First-principles data

Calculations on the recoil ejection of SiHF2 from the surface of HF-modified H-Si(111) (originally one H on each top Si, 1.7 HF/nm² added) (SiHF2 group with 1 Si–Si back-bond and its Si at 0.65 Å below the outermost atom, launched as a whole along the outward normal, 1.15 nm² surface cell, T = 0 K) with RPBE on r²SCAN geometries (remark: the same calculation in r2SCAN missed its lab check on differences between elements' cohesive energies) yield an E_removal (neutral SiHF2 to infinite separation, unrelaxed) of 2.60 eV.